Simulation summary

Within r2SCAN meta-GGA, TaNb2N3 [P4/mmm] is found to have a mean density of states in a window of roughly ±0.2 eV centred on EF of 0.723 states/eV per atom.
Within N12, HfVTi2N4 [I4/mmm, no. 139] (remark: not the ground state; doubtful) is found to have a mean density of states in a window of roughly ±0.2 eV centred on EF of 0.596 states/eV per atom.
Within r²SCAN+SOC, MgYZn2In [I-4m2, no. 119] is found to have a mean density of states in a window of roughly ±0.2 eV centred on EF of 0.422 states/eV per atom.
Nb2Au [P4/nmm, no. 129] was studied in r²SCAN+SOC, where its mean density of states in a window of roughly ±0.2 eV centred on EF equals 0.789 states/eV per atom.